a-HfO$_2$ with a surface OH coverage of 6.7 per nm², reaction O-H* + SiMe2(nOct)(NMe2) → O-SiMe2(nOct)* + HNMe2 (SiMe2(nOct)(NMe2) = (dimethylamino)dimethyl(octyl)silane), 2.39 nm² cell, gas at 10 Pa; transition-state theory on HSE06-D3(BJ)//r2SCAN+rVV10 (remark: not checked against measurements; one patch of a glass that a learned potential made); Arrhenius-form activation energy for release of the gaseous product from the surface at 250 °C 0.60 eV; log10(k$_{des}$/s⁻¹) of the gaseous product at 250 °C 10.5